{"compound": "a-InGaZnO4 obtained at a quenching rate of 270 K ps⁻¹", "system": "O atom (bonded to 1 In and 2 Ga; 2.68 Å from the defect) at an O vacancy (charge 0; the missing O was bonded to 1 In, 2 Ga and 1 Zn; nearest metals Ga at 1.5 Å, Zn at 1.7 Å, Ga at 2.4 Å, In at 2.5 Å and In at 3.5 Å)", "method": "HSE06 on r²SCAN geometries", "remark": "such values missed their lab check; a learned potential made the glass", "¹⁷O quadrupole coupling C_Q (eQV_zz/h) [MHz]": -5.40}